a-SiN0.471 (2.447 g/cc)
functional: r²SCAN+rVV10
remark: a learned potential made the glass; this method failed its lab check; its conductivities tend to be low
κAF(600 K): 0.955 W m-1 K-1

amorphous In62Sn38 oxide
functional: r²SCAN+rVV10
remark: a learned potential made the glass; this method failed its lab check; its conductivities tend to be low
κAF(600 K): 0.921 W m-1 K-1